{"compound": "Hf3Ru2Cu", "space_group": "P4/mmm", "method": "DFT (r2SCAN)", "remark": "metallic, and in good metals electrons carry most of the heat", "B/G": 2.12, "compressional wave velocity [km/s]": 4.71, "shear-wave speed c_s [km/s]": 2.54, "average speed of sound [km/s]": 2.83, "θ_Debye [K]": 329, "minimal lattice thermal conductivity (k_min) [W/(m K)]": 0.83}
{"compound": "La₂Pd₄CuSi₃", "space_group": "P4̄m2, #115", "method": "DFT (r2SCAN)", "remark": "metallic, and in good metals electrons carry most of the heat", "B/G": 3.66, "compressional wave velocity [km/s]": 4.73, "shear-wave speed c_s [km/s]": 2.12, "average speed of sound [km/s]": 2.39, "θ_Debye [K]": 269, "minimal lattice thermal conductivity (k_min) [W/(m K)]": 0.72}
{"compound": "Na2Pt(OH)6", "space_group": "P-3", "method": "r²SCAN+rVV10", "B/G": 1.67, "compressional wave velocity [km/s]": 3.99, "shear-wave speed c_s [km/s]": 2.30, "average speed of sound [km/s]": 2.56, "θ_Debye [K]": 370, "minimal lattice thermal conductivity (k_min) [W/(m K)]": 1.1}
{"compound": "La₂YGe₂", "space_group": "P4/mbm, #127", "method": "DFT (r2SCAN)", "remark": "metallic, and in good metals electrons carry most of the heat", "B/G": 1.66, "compressional wave velocity [km/s]": 4.33, "shear-wave speed c_s [km/s]": 2.50, "average speed of sound [km/s]": 2.78, "θ_Debye [K]": 272, "minimal lattice thermal conductivity (k_min) [W/(m K)]": 0.56}
{"compound": "Mn₃FeTe₆", "space_group": "R3, #146", "method": "DFT (r2SCAN)", "remark": "metallic, and in good metals electrons carry most of the heat", "B/G": 2.23, "compressional wave velocity [km/s]": 3.42, "shear-wave speed c_s [km/s]": 1.81, "average speed of sound [km/s]": 2.03, "θ_Debye [K]": 204, "minimal lattice thermal conductivity (k_min) [W/(m K)]": 0.45}
{"compound": "TaRu₂Pd", "space_group": "P4/mmm, #123", "method": "DFT (r2SCAN)", "remark": "metallic, and in good metals electrons carry most of the heat", "B/G": 1.88, "compressional wave velocity [km/s]": 5.87, "shear-wave speed c_s [km/s]": 3.28, "average speed of sound [km/s]": 3.65, "θ_Debye [K]": 444, "minimal lattice thermal conductivity (k_min) [W/(m K)]": 1.2}
{"compound": "EuH₂", "space_group": "Pnma, #62", "method": "DFT (r2SCAN)", "B/G": 1.47, "compressional wave velocity [km/s]": 3.66, "shear-wave speed c_s [km/s]": 2.19, "average speed of sound [km/s]": 2.42, "θ_Debye [K]": 304, "minimal lattice thermal conductivity (k_min) [W/(m K)]": 0.79}
{"compound": "CuIn₂Se₃S", "space_group": "P1, #1", "method": "r²SCAN+rVV10", "remark": "metallic, and in good metals electrons carry most of the heat", "B/G": 2.89, "compressional wave velocity [km/s]": 3.29, "shear-wave speed c_s [km/s]": 1.60, "average speed of sound [km/s]": 1.80, "θ_Debye [K]": 183, "minimal lattice thermal conductivity (k_min) [W/(m K)]": 0.42}
{"compound": "Sc4SiAsSe2", "space_group": "P2/m", "method": "DFT (r2SCAN)", "remark": "metallic, and in good metals electrons carry most of the heat", "B/G": 1.48, "compressional wave velocity [km/s]": 6.02, "shear-wave speed c_s [km/s]": 3.59, "average speed of sound [km/s]": 3.97, "θ_Debye [K]": 432, "minimal lattice thermal conductivity (k_min) [W/(m K)]": 0.98}
{"compound": "Ta4Pd", "space_group": "Fmmm", "method": "DFT (r2SCAN)", "remark": "metallic, and in good metals electrons carry most of the heat", "B/G": 3.76, "compressional wave velocity [km/s]": 4.18, "shear-wave speed c_s [km/s]": 1.85, "average speed of sound [km/s]": 2.09, "θ_Debye [K]": 241, "minimal lattice thermal conductivity (k_min) [W/(m K)]": 0.66}
{"compound": "LuCuW₂O₈", "space_group": "P2/c, #13", "method": "DFT (r2SCAN)", "B/G": 2.62, "compressional wave velocity [km/s]": 4.62, "shear-wave speed c_s [km/s]": 2.32, "average speed of sound [km/s]": 2.61, "θ_Debye [K]": 340, "minimal lattice thermal conductivity (k_min) [W/(m K)]": 0.99}
{"compound": "Hf₆C", "space_group": "P3̄1m, #162", "method": "DFT (r2SCAN)", "remark": "metallic, and in good metals electrons carry most of the heat", "B/G": 1.64, "compressional wave velocity [km/s]": 4.20, "shear-wave speed c_s [km/s]": 2.44, "average speed of sound [km/s]": 2.71, "θ_Debye [K]": 296, "minimal lattice thermal conductivity (k_min) [W/(m K)]": 0.68}
{"compound": "NbCo₆Al₅", "space_group": "Cmmm, #65", "method": "DFT (r2SCAN)", "remark": "metallic, and in good metals electrons carry most of the heat", "B/G": 1.57, "compressional wave velocity [km/s]": 7.04, "shear-wave speed c_s [km/s]": 4.13, "average speed of sound [km/s]": 4.58, "θ_Debye [K]": 595, "minimal lattice thermal conductivity (k_min) [W/(m K)]": 1.6}
{"compound": "Hf₂CoIr", "space_group": "Fm3̄m, #225", "method": "DFT (r2SCAN)", "remark": "metallic, and in good metals electrons carry most of the heat", "B/G": 2.54, "compressional wave velocity [km/s]": 4.33, "shear-wave speed c_s [km/s]": 2.20, "average speed of sound [km/s]": 2.46, "θ_Debye [K]": 286, "minimal lattice thermal conductivity (k_min) [W/(m K)]": 0.74}
{"compound": "LiGaCl₄", "space_group": "P2₁/c, #14", "method": "DFT (r2SCAN)", "B/G": 1.53, "compressional wave velocity [km/s]": 2.79, "shear-wave speed c_s [km/s]": 1.65, "average speed of sound [km/s]": 1.82, "θ_Debye [K]": 186, "minimal lattice thermal conductivity (k_min) [W/(m K)]": 0.40}
{"compound": "LuCuSn", "space_group": "P6₃/mmc, #194", "method": "DFT (r2SCAN)", "remark": "metallic, and in good metals electrons carry most of the heat", "B/G": 1.77, "compressional wave velocity [km/s]": 3.94, "shear-wave speed c_s [km/s]": 2.24, "average speed of sound [km/s]": 2.49, "θ_Debye [K]": 271, "minimal lattice thermal conductivity (k_min) [W/(m K)]": 0.63}
{"compound": "VWAsP", "space_group": "Pmn2₁, #31", "method": "DFT (r2SCAN)", "remark": "metallic, and in good metals electrons carry most of the heat", "B/G": 1.47, "compressional wave velocity [km/s]": 5.64, "shear-wave speed c_s [km/s]": 3.37, "average speed of sound [km/s]": 3.73, "θ_Debye [K]": 450, "minimal lattice thermal conductivity (k_min) [W/(m K)]": 1.1}
{"compound": "Sc₂Zr₃", "space_group": "R3̄m, #166", "method": "DFT (r2SCAN)", "remark": "metallic, and in good metals electrons carry most of the heat", "B/G": 2.56, "compressional wave velocity [km/s]": 4.63, "shear-wave speed c_s [km/s]": 2.34, "average speed of sound [km/s]": 2.63, "θ_Debye [K]": 272, "minimal lattice thermal conductivity (k_min) [W/(m K)]": 0.63}
{"compound": "Pt7Zn3", "space_group": "C2/m", "method": "DFT (r2SCAN)", "remark": "metallic, and in good metals electrons carry most of the heat", "B/G": 3.18, "compressional wave velocity [km/s]": 4.26, "shear-wave speed c_s [km/s]": 2.01, "average speed of sound [km/s]": 2.26, "θ_Debye [K]": 274, "minimal lattice thermal conductivity (k_min) [W/(m K)]": 0.77}
{"compound": "Ta₆NbMo₂", "space_group": "C2/m, #12", "method": "DFT (r2SCAN)", "remark": "metallic, and in good metals electrons carry most of the heat", "B/G": 3.21, "compressional wave velocity [km/s]": 4.55, "shear-wave speed c_s [km/s]": 2.13, "average speed of sound [km/s]": 2.40, "θ_Debye [K]": 276, "minimal lattice thermal conductivity (k_min) [W/(m K)]": 0.73}
{"compound": "ScMg2Au", "space_group": "Cmcm", "method": "DFT (r2SCAN)", "remark": "metallic, and in good metals electrons carry most of the heat", "B/G": 3.67, "compressional wave velocity [km/s]": 4.02, "shear-wave speed c_s [km/s]": 1.80, "average speed of sound [km/s]": 2.03, "θ_Debye [K]": 219, "minimal lattice thermal conductivity (k_min) [W/(m K)]": 0.56}
{"compound": "Co₃Al₄", "space_group": "R3̄m, #166", "method": "DFT (r2SCAN)", "remark": "metallic, and in good metals electrons carry most of the heat", "B/G": 1.79, "compressional wave velocity [km/s]": 6.79, "shear-wave speed c_s [km/s]": 3.84, "average speed of sound [km/s]": 4.27, "θ_Debye [K]": 551, "minimal lattice thermal conductivity (k_min) [W/(m K)]": 1.5}
{"compound": "Ba2AuGe", "space_group": "Cmcm", "method": "DFT (r2SCAN)", "remark": "metallic, and in good metals electrons carry most of the heat", "B/G": 1.97, "compressional wave velocity [km/s]": 2.65, "shear-wave speed c_s [km/s]": 1.46, "average speed of sound [km/s]": 1.62, "θ_Debye [K]": 147, "minimal lattice thermal conductivity (k_min) [W/(m K)]": 0.29}
{"compound": "Zr10WSb5", "space_group": "I422", "method": "DFT (r2SCAN)", "remark": "metallic, and in good metals electrons carry most of the heat", "B/G": 2.05, "compressional wave velocity [km/s]": 4.94, "shear-wave speed c_s [km/s]": 2.68, "average speed of sound [km/s]": 2.99, "θ_Debye [K]": 318, "minimal lattice thermal conductivity (k_min) [W/(m K)]": 0.73}
{"compound": "HoMgSn", "space_group": "I4/mmm, #139", "method": "DFT (r2SCAN)", "remark": "metallic, and in good metals electrons carry most of the heat", "B/G": 1.47, "compressional wave velocity [km/s]": 4.21, "shear-wave speed c_s [km/s]": 2.51, "average speed of sound [km/s]": 2.78, "θ_Debye [K]": 283, "minimal lattice thermal conductivity (k_min) [W/(m K)]": 0.60}
{"compound": "Ti₂V", "space_group": "Cmmm, #65", "method": "DFT (r2SCAN)", "remark": "metallic, and in good metals electrons carry most of the heat", "B/G": 2.73, "compressional wave velocity [km/s]": 5.68, "shear-wave speed c_s [km/s]": 2.82, "average speed of sound [km/s]": 3.16, "θ_Debye [K]": 370, "minimal lattice thermal conductivity (k_min) [W/(m K)]": 0.97}
{"compound": "Ba₈In₆O₁₇", "space_group": "C2/m, #12", "method": "DFT (r2SCAN)", "B/G": 2.35, "compressional wave velocity [km/s]": 4.67, "shear-wave speed c_s [km/s]": 2.44, "average speed of sound [km/s]": 2.73, "θ_Debye [K]": 311, "minimal lattice thermal conductivity (k_min) [W/(m K)]": 0.78}
{"compound": "ScFeCo2", "space_group": "R-3m", "method": "DFT (r2SCAN)", "remark": "metallic, and in good metals electrons carry most of the heat", "B/G": 2.62, "compressional wave velocity [km/s]": 5.75, "shear-wave speed c_s [km/s]": 2.89, "average speed of sound [km/s]": 3.24, "θ_Debye [K]": 405, "minimal lattice thermal conductivity (k_min) [W/(m K)]": 1.1}
{"compound": "K₂Zn(SO₄)₂·6H₂O", "space_group": "P2₁/c, #14", "method": "DFT (r2SCAN)", "B/G": 2.40, "compressional wave velocity [km/s]": 4.39, "shear-wave speed c_s [km/s]": 2.27, "average speed of sound [km/s]": 2.54, "θ_Debye [K]": 347, "minimal lattice thermal conductivity (k_min) [W/(m K)]": 1.0}
{"compound": "La₂Pd₄AgSi₃", "space_group": "P4̄m2, #115", "method": "DFT (r2SCAN)", "remark": "metallic, and in good metals electrons carry most of the heat", "B/G": 4.31, "compressional wave velocity [km/s]": 4.53, "shear-wave speed c_s [km/s]": 1.91, "average speed of sound [km/s]": 2.16, "θ_Debye [K]": 241, "minimal lattice thermal conductivity (k_min) [W/(m K)]": 0.65}
{"compound": "Sr₂Pd₄CuGe₃", "space_group": "P4̄m2, #115", "method": "DFT (r2SCAN)", "remark": "metallic, and in good metals electrons carry most of the heat", "B/G": 3.73, "compressional wave velocity [km/s]": 4.14, "shear-wave speed c_s [km/s]": 1.84, "average speed of sound [km/s]": 2.08, "θ_Debye [K]": 230, "minimal lattice thermal conductivity (k_min) [W/(m K)]": 0.60}
{"compound": "NiPd₂", "space_group": "I4/mmm, #139", "method": "DFT (r2SCAN)", "remark": "metallic, and in good metals electrons carry most of the heat", "B/G": 2.61, "compressional wave velocity [km/s]": 5.07, "shear-wave speed c_s [km/s]": 2.55, "average speed of sound [km/s]": 2.87, "θ_Debye [K]": 357, "minimal lattice thermal conductivity (k_min) [W/(m K)]": 0.99}